{"compound": "η-Ti3N2", "space_group": "R-3m", "method": "SevenNet-0 (machine-learned potential)", "stiffness matrix element C44 [GPa]": 36.58, "Poisson's ratio νH in the Hill approximation": 0.317}
{"compound": "trigonal Cs3Bi2Br9", "space_group": "P-3m1", "system": "+3% equibiaxial strain in (0001)", "method": "HSE", "computed bandgap [eV]": 3.3, "experiment": "Cs3Bi2Br9 (P-3m1): band gap = 2.59 eV (undoped)"}
{"compound": "MgSiO3", "space_group": "R32", "method": "r²SCAN", "min. optical phonon freq. at Γ (imag. as negative) [cm⁻¹]": 231.4, "average lattice thermal conductivity at 300 K [W/mK]": 18.53, "in-plane (⊥ c) lattice thermal conductivity at 300 K [W/mK]": 16.68, "κL along the c axis at 300 K [W/mK]": 22.23, "orientation-averaged phonon thermal conductivity at 300 K for isotopically pure material [W/mK]": 18.76, "experiment": "MgSiO3 (enstatite, Pbca): thermal conductivity = 4.47 W/(m K) (293 K)"}
{"compound": "hexagonal Fe3Sn", "system": "+2.4% equibiaxial strain in (0001)", "method": "HSE12s", "remark": "doubtful: the cells may be in different spin or electronic states, so their differences needn't come from the stated change", "min. optical phonon freq. at Γ (imag. as negative) [cm⁻¹]": 30.84}
{"compound": "orthorhombic V2Cu", "space_group": "Fmmm", "system": "cell parameters taken from V2Pd", "method": "PET-MAD-S 1.6 (machine-learned potential)", "remark": "doubtful: it relaxed to a cell whose proportions differ from the given one's by over 8%", "min. optical phonon freq. at Γ (imag. as negative) [cm⁻¹]": 78.85}
{"compound": "orthorhombic Ta2WRu3", "space_group": "Amm2", "method": "GGA-PBEsol", "remark": "without LO-TO splitting", "highest optical phonon frequency at Γ [cm⁻¹]": 249}
{"compound": "monoclinic Na2LaBiS4", "space_group": "P2/m", "system": "uniaxial [100] strain of +1.5%, laterally clamped", "method": "r²SCAN", "energy relative to the unstrained structure [meV/atom]": 1.017, "σ_uniaxial (tensile > 0) [GPa]": 0.859}
{"compound": "Pb7S2Se3Te2", "space_group": "R3m", "method": "r2SCAN+rVV10", "formation enthalpy [eV per atom]": -0.4}
{"compound": "CuPt-ordered GaAs0.5Sb0.5", "method": "vdW-DF2", "average DOS within approximately ±0.2 eV of the Fermi level [states/eV per atom]": 0.034}
{"compound": "hexagonal Mg4Pt2GaSi", "space_group": "P-6m2", "method": "PET-OMAD-S (machine-learned potential)", "mean atomic volume [A^3/atom]": 17}
{"compound": "CaIrSn", "space_group": "P4/nmm", "system": "+3% biaxial strain in the (001) plane, other dimensions held", "method": "HSE", "computed bandgap [eV]": 0.0}
{"compound": "rhombohedral P4Te3", "space_group": "R-3m", "method": "GGA-PBEsol", "min. optical phonon freq. at Γ (imag. as negative) [cm⁻¹]": 64.53}
{"compound": "hexagonal HfSc2B6", "space_group": "P6/mmm", "method": "HSE12", "min. optical phonon freq. at Γ (imag. as negative) [cm⁻¹]": 227.1}
{"compound": "monoclinic AlBN2", "space_group": "Pm", "system": "+1.5% equibiaxial strain in (100)", "method": "HSEsol", "computed minimum vertical band gap [eV]": 4.477}
{"compound": "orthorhombic Ba2Hg3Ga", "space_group": "Pmm2", "method": "HISS", "remark": "without LO-TO splitting", "highest optical phonon frequency at Γ [cm⁻¹]": 139}
{"compound": "rhombohedral ordered Sr0.5Ca0.5O", "space_group": "R-3m", "system": "-4.5% equibiaxial strain in (11-20)", "method": "r2SCANh", "computed minimum vertical band gap [eV]": 4.721}